{"compound": "amorphous In-Zn oxide (In:Zn = 1:3)", "system": "Zn atom (bonded to 5 O; to 4 O without the defect; 2.30 Å from the defect) at interstitial H (charge -1; as a hydroxyl; nearest metals Zn at 2.3 Å, Zn at 2.5 Å, Zn at 2.6 Å, In at 2.7 Å and Zn at 3.0 Å)", "method": "DFT-r2SCAN", "remark": "such values missed their lab check; a learned potential made the glass; it may ionize in a larger cell; metals trap two of the electrons, and in HSE06 such forms are almost never as stable as charge +1", "quadrupole coupling C_Q of ⁶⁷Zn [MHz]": 18.3, "field-gradient asymmetry η": 0.53}
{"compound": "gas-phase ion-pair formation e⁻ + SiF2(OiPr) → SiF2⁻ + OiPr⁺ (rearranged) + e⁻", "method": "B2GP-PLYP-D3(BJ)//ωB97X-D3(BJ)", "remark": "not checked against measurements", "thermochemical threshold energy at 0 K [eV]": 8.33}
{"compound": "clean (110) facet of W", "system": "Mo(CO)6 adsorbed on a full inhibitor layer of octylphosphonic acid (bound by OctPO3H2 → PC8H18O3* + ½ H2; 5.4 per nm²), 1.48 nm² surface unit cell, gas-phase pressure of 10 Pa", "method": "transition-state theory on rev-vdW-DF2//r2SCAN+rVV10", "remark": "not checked against measurements; with estimated vibrations", "log10 of the equilibrium fractional coverage by the intact molecule, ignoring reactions (250 °C)": -8.8}
{"compound": "amorphous mixed oxide of indium, gallium and zinc in the atomic proportions 1:4:1", "system": "O atom (neighbours Ga at 1.80 Å (which has 4 O), Ga at 1.92 Å (6 O), Ga at 1.93 Å (5 O)), non-defective cell, melt-quench realization 2", "method": "HSE06 ΔSCF on r2SCAN geometries", "remark": "not checked against measurements; a learned potential made the glass", "core-level O 1s binding-energy shift (relative to its element's mean in the defect-free film) [eV]": -0.41}
{"compound": "formation of NH2* and HBr* from NH3* and Br* on the silicon-terminated TiSi(210) surface (indexed with b < c < a)", "method": "harmonic transition-state theory on rev-vdW-DF2", "remark": "this method missed its lab check on barriers", "log10 of the forward rate constant in s⁻¹ (200 °C, per site at unit coverages)": -5.5, "log10 of the forward rate constant in s⁻¹ (300 °C, per site at unit coverages)": -2.5, "log10 of the forward rate constant in s⁻¹ (400 °C, per site at unit coverages)": -0.4, "log10 of the backward rate constant in s⁻¹ (300 °C, per site at unit coverages)": 10.1}
{"compound": "gaseous Si(O)HBr", "system": "name: bromohydridooxosilicon", "method": "B2GP-PLYP-D3(BJ)//ωB97X-D3(BJ)", "vertical ionization energy [eV]": 11.04}
{"compound": "anion dissociation (IrOBr⁻ → IrBr + O⁻, gas phase)", "method": "ωB97M-V//ωB97X-D3(BJ)", "remark": "not checked against measurements; unsure, as CCSD(T) disagrees; a ground state's spin is unsure", "dissociation energy at 0 K [eV]": 6.07}
{"compound": "gaseous PMe2(iPr)", "system": "name: isopropyldimethylphosphine", "method": "ωB97M-V without VV10//ωB97X-D3(BJ)", "remark": "not checked against measurements", "mean static electronic polarizability [Å³]": 13.8}
{"compound": "monolayer WS2", "method": "HSE06+D3(BJ)//r2SCAN+rVV10", "remark": "a thin slab's edges, which may be those of its other face", "valence band maximum relative to the vacuum level [eV]": -6.12, "conduction band minimum relative to the vacuum level [eV]": -3.79}
{"compound": "vacant O site near the interface of the HfO2/SiO2 stack on the (001) face of Si", "system": "Si(001)/a-SiO2, lower interface (#4), 1.3 Å into the SiO2, bonded to 2 Si", "method": "DFT-HSE06", "remark": "one site in one model", "net spin moment (charge state +1) [μB]": 1, "shortest distance across the vacancy, Si-Si (charge state +1) [Å]": 3.95, "largest Hirshfeld spin of one atom, on Si (charge state +1) [μB]": 0.57}
{"compound": "amorphous InGaZnO4 (cooled at 270 K/ps)", "system": "O atom (bonded to 1 In, 1 Ga and 2 Zn; 3.77 Å from the defect) at an O vacancy holding one H (charge -1; as H on metal; the missing O was bonded to 2 In and 2 Ga; nearest metals Ga at 1.8 Å, Ga at 2.3 Å, In at 2.5 Å, Zn at 3.4 Å and In at 3.5 Å)", "method": "HSE06 on r2SCAN geometries", "remark": "such values missed their lab check; a learned potential made the glass; the structure isn't a minimum in HSE06; it may ionize in a larger cell; metals trap two of the electrons, and in HSE06 such forms are almost never as stable as charge +1; includes a lasting rearrangement of the glass; the sign means little, as η is near 1", "quadrupole coupling C_Q of ¹⁷O [MHz]": 2.21}
{"compound": "bare AlN(10-10) surface", "system": "neutral Sc atom on Al's site, surface supercell of 1.23 nm²", "method": "rev-vdW-DF2//r2SCAN+rVV10", "remark": "r2SCAN+rVV10 missed its lab check", "segregation energy from the sixth atomic layer to the top atomic layer (negative if favourable) [eV]": -1.10, "segregation energy from the sixth atomic layer to the second atomic layer (negative if favourable) [eV]": -0.13, "segregation energy from the sixth atomic layer to the third atomic layer (negative if favourable) [eV]": -0.19, "segregation energy from the sixth atomic layer to the fourth atomic layer (negative if favourable) [eV]": 0.00}
{"compound": "vapor-phase oxidative addition (OA) step Pt(CH3)2 + CH3OH → PtH(CH3O)(CH3)2", "method": "transition-state theory with Eckart tunneling on ωB97M-V//ωB97X-D3(BJ)", "remark": "this method missed its lab check on rates; may be far slower at low pressure", "log10 of the reaction probability per collision (100 °C, high-pressure limit)": -15.0, "log10 of the reaction probability per collision (200 °C, high-pressure limit)": -12.9, "log10 of the reaction probability per collision (300 °C, high-pressure limit)": -11.5, "log10 of the reaction probability per collision (400 °C, high-pressure limit)": -10.5}
{"compound": "amorphous SiO2 with 4.1 OH per 100 Å² of surface", "system": "reaction [C7H17NO2Si]H* + MoO2Cl2 → [C7H17NO2Si]MoO2Cl* + HCl at a full inhibitor layer of (3-aminopropyl)triethoxysilane (bound by APTES + H* → SiC7H18NO2* + C2H6O; 1.4 per nm²), supercell area of 1.45 nm²", "method": "rev-vdW-DF2//r2SCAN+rVV10", "remark": "not checked against measurements; one patch of a glass that a learned potential made; the slab has a lower form", "transition-state energy (relative to the separated reactants) [eV]": 0.49, "activation barrier (from the adsorbed state) [eV]": 1.34, "reaction energy (from the separated reactants to the adsorbed products) [eV]": 0.02, "reaction energy (from the separated reactants to the separated products) [eV]": 0.38}
{"compound": "rutile TiO2", "space_group": "P42/mnm", "system": "Be on Ti's site", "method": "DFT-HSE06", "distance from the Be atom to its nearest neighbour, O (charge +2) [Å]": 1.60, "displacement of the Be atom from the lattice site (charge +2) [Å]": 0.85, "distance from the Be atom to its nearest neighbour, O (charge -2) [Å]": 1.56, "displacement of the Be atom from the lattice site (charge -2) [Å]": 1.09}
{"compound": "aqueous cleavage of the Si-O bond of Si(CH2CH2CF3)(OH)2-OSiH3 (a cluster model of a low-k film or a silane's monolayer) by F⁻", "system": "with 3 extra explicit water molecules and 1 M etchant, via an associative route", "method": "ωB97M-V/SMD//B3LYP-D4", "remark": "this method missed its lab check", "gas-phase electronic part of the Gibbs energy barrier at 25 °C [kJ/mol]": -123.2, "continuum solvation part of the Gibbs energy barrier at 25 °C [kJ/mol]": 101.2, "zero-point part of the Gibbs energy barrier at 25 °C [kJ/mol]": 18.1, "thermal enthalpy part of the Gibbs energy barrier at 25 °C [kJ/mol]": -7.1, "entropic (-TΔS) part of the Gibbs energy barrier at 25 °C [kJ/mol]": 75.1}
{"compound": "the gas-phase ion-pair formation e⁻ + ZrCl3(OAc) → ZrCl2(OAc)⁺ + Cl⁻ + e⁻", "method": "B2GP-PLYP-D3(BJ)//ωB97X-D3(BJ)", "remark": "not checked against measurements", "thermochemical threshold energy at 0 K [eV]": 7.97}
{"compound": "Si3Ge (P-4m2) with Sb on 0.694% of the Si sites (2.5×10²⁰ cm⁻³)", "system": "ordered alloy, periodic array of neutral dopants, site beside 2 Si and 2 Ge, at the undoped r2SCAN lattice, site symmetry mm2, no spin-orbit coupling", "method": "TASK on r2SCAN geometries", "remark": "the same calculation in HSE06 missed its lab check; another form is close in energy, and other methods may prefer it", "computed change in the band gap on doping (between the host-like band edges) [eV]": -0.024}
{"compound": "otherwise H-saturated Si(001)(2×1)", "system": "reaction Si2H5* + H* → SiH2* + SiH4(g) (elimination from an adsorbed fragment; the group's SiH3 leaves with the other site's H, and its Si atom bonds to that site) at the two atoms of one dimer (Si-Si2H5 and Si-H), surface supercell of 2.36 nm²", "method": "r2SCAN+rVV10", "remark": "not checked against measurements", "reaction energy (to the separated products) [eV]": 1.35, "reaction energy (to the adsorbed products, before desorption) [eV]": 1.12, "desorption energy of the gaseous product [eV]": 0.23}
{"compound": "atomic F adsorbed on hydroxylated monoclinic HfO2(-111), with 2.3 terminal OH and 2.3 bridging OH per nm²", "system": "0.76 adsorbates per nm²", "method": "r2SCAN+rVV10", "net Bader charge on the adsorbate [e]": -0.77, "vacuum level shift on adsorption [eV]": -0.07, "magnitude of the adsorbate's Hirshfeld spin moment [μB]": 0.00}
{"compound": "gaseous BMe(O2CH)", "system": "name: (formato)(methyl)boron", "method": "ωB97M-V//ωB97X-D3(BJ)", "remark": "not checked against measurements", "adiabatic electron affinity [eV]": 0.70}
{"compound": "fully OH-covered Si-face 4H-SiC(0001) surface (one OH on each surface Si)", "system": "band of the O-H stretch of hydrogen-bonded OH bonded to Si (12 modes per cell), simulation cell of 1.0 nm²", "method": "r2SCAN+rVV10", "remark": "an idealized termination; rough for a hydrogen-bonded group", "anharmonic wavenumber (Morse estimate) [cm-1]": 3439}
{"compound": "reaction Ti(N(CH3)2)3Cp(NH)* → Ti(N(CH3)2)2Cp(NH)* + N(CH3)2* on N/Ti-terminated TiN(100)", "method": "rev-vdW-DF2", "remark": "this method missed its lab check", "activation barrier from the adsorbed reactant [eV]": 0.02}
{"compound": "N_O defect in a-Ga-Zn-O (Ga/Zn = 2/1)", "system": "O site originally coordinated by three Ga atoms at 1.89, 1.93 and 1.96 Å", "method": "HSE06 (relaxed in HSE06)", "remark": "a learned potential made the glass; not checked against measurements, and a related check on crystals missed; the RPA puts such levels lower in energy; one site in one model; includes a lasting rearrangement of the glass", "transition level below conduction band (+1/-1) [eV]": 1.50}